Task: estimate the ωB97X-D3(BJ) result for gaseous IrCp(vtms)(CO)⁺ (doublet, cation of: carbonyl(cyclopentadienyl)(vinyltrimethylsilane)iridium).
Answer: Hirshfeld atomic charge of Ir 0.27 e, charge on the Cp moiety from Hirshfeld population analysis 0.39 e, Hirshfeld charge on the vinyltrimethylsilane ligand 0.23 e, CO ligand charge (Hirshfeld) 0.11 e, Hirshfeld spin on Ir 0.51 and Hirshfeld ρ_spin(Cp) 0.23